First-principles data

We ran r²SCAN+rVV10 with HSE06 band edges on a Fm-3m Ag(100)/I4mm Pb2ZrTiO6(100) [perovskite (110)] Schottky contact, fit 4 (remark: this method failed a lab check: a barrier's change between two metals on one substrate) and found that its hole barrier is 2.48 eV. When the Ge0.75Si0.25–Si heterointerface, strained to Si0.5Ge0.5 (001) is calculated with HSE06 with spin–orbit coupling, the electron barrier from the first layer into the second is -0.582 eV, the hole barrier from the first layer into the second is 0.527 eV, the computed first layer's gap is 0.848 eV and the computed second layer's gap is 0.793 eV.